Simulation summary

monoclinic Sn3GeSi8 [Cm], -2.25% axial strain in the [001] direction | DFT-r2SCAN | distance from tin to the furthest atom in its first coordination sphere: 2.719 Å | average Poisson strain: 0.421 %
orthorhombic strontium stannate [Imma], +1.2% axial strain in the [010] direction | DFT-HSE06 | distance from tin to the furthest atom in its first coordination sphere: 2.078 Å | average Poisson strain: -0.278 %
orthorhombic ordered Si0.5Ge0.375Sn0.125 [Pmm2], (010) plane strained biaxially by +3% | DFT-r2SCAN | distance from tin to the furthest atom in its first coordination sphere: 2.596 Å | ε⊥ (normal to the (010) plane): -1.121 %
SrMgSn2Se4 [Cmmm], -1.5% biaxial strain in the (100) plane | DFT-r2SCAN | distance from tin to the furthest atom in its first coordination sphere: 2.977 Å | ε⊥ (normal to the (100) plane): 1.075 %
NbSn2 [Fddd], +1.6% biaxial strain in the (001) plane | DFT-r2SCAN | distance from tin to the furthest atom in its first coordination sphere: 3.713 Å | ε⊥ (normal to the (001) plane): -1.074 %
orthorhombic AgCu4CoSn2 [Pmm2], (010) plane strained biaxially by -1% | DFT-r2SCAN | distance from tin to the furthest atom in its first coordination sphere: 3.077 Å | ε⊥ (normal to the (010) plane): 2.139 %
Si5Ge3Sn2 [Cm], +1.5% uniaxial strain along [001] | DFT-r2SCAN | distance from tin to the furthest atom in its first coordination sphere: 2.640 Å | average Poisson strain: -0.237 %